Simulation summary

Q: What does HISS give for the (100) face of EuAgSeF (P4/nmm, No. 129) (t_film = 10.2 Å)?
A: The magnetization M is 1.75 Bohr magnetons per atom.